rev-vdW-DF2 predicts that hexagonal ZrMoTe4 [P-6m2] has a ρ_calc of 7.012 g cm⁻³, a mean distance to the closest neighbouring atom of 2.823 angstrom, a cell parameter a of 3.699 angstrom, a unit cell dimension c of 13.94 angstrom and an average of the 3 shortest interatomic distances from the Te site of 2.823 angstrom. DFT (r2SCAN) predicts that monoclinic SnGeSb4Se8 [P2/m] has a ρ_calc of 5.910 g cm⁻³, a mean distance to the closest neighbouring atom of 2.636 angstrom, a cell parameter a of 7.074 angstrom, a b of 4.003 angstrom, a unit cell dimension c of 13.13 angstrom and a conventional unit cell angle β of 97.96 degrees. PBE+D3(BJ) gives trigonal CuBiSe2 [P3m1] a ρ_calc of 6.780 g cm⁻³, a mean distance to the closest neighbouring atom of 2.516 angstrom, a cell parameter a of 4.079 angstrom, a unit cell dimension c of 7.315 angstrom and an average of the 3 shortest interatomic distances from the Cu site of 2.383 angstrom. DFT-PBE predicts that tetragonal MnFe2Co9 [P4/mmm] has a ρ_calc of 8.646 g cm⁻³, a mean distance to the closest neighbouring atom of 2.504 angstrom, a cell parameter a of 3.548 angstrom, a unit cell dimension c of 10.64 angstrom and an average of the 12 shortest interatomic distances from the Co site of 2.508 angstrom. DFT-PBEsol gives cubic Li3CaGaTe4 [P-43m] a ρ_calc of 4.044 g cm⁻³, a mean distance to the closest neighbouring atom of 2.730 angstrom, a cell parameter a of 6.409 angstrom and an average of the 10 shortest interatomic distances from the Ca site of 3.088 angstrom. DFT-PBEsol gives GeSiC2 [P3m1] a ρ_calc of 4.662 g cm⁻³, a mean distance to the closest neighbouring atom of 1.909 angstrom, a cell parameter a of 3.155 angstrom, a unit cell dimension c of 15.46 angstrom and an average of the 4 shortest interatomic distances from the Ge site of 1.955 angstrom. DFT (r2SCAN) predicts that monoclinic In6N5Sb [Cm] has a ρ_calc of 6.720 g cm⁻³, a mean distance to the closest neighbouring atom of 2.221 angstrom, a cell parameter a of 13.87 angstrom, a b of 3.640 angstrom, a unit cell dimension c of 8.926 angstrom and a conventional unit cell angle β of 105.0 degrees. DFT-PBEsol gives orthorhombic Co3Pt3Ni2 [Pmm2] a ρ_calc of 14.84 g cm⁻³, a mean distance to the closest neighbouring atom of 2.539 angstrom, a cell parameter a of 2.634 angstrom, a b of 3.583 angstrom, a unit cell dimension c of 10.43 angstrom and an average of the 12 shortest interatomic distances from the Pt site of 2.600 angstrom.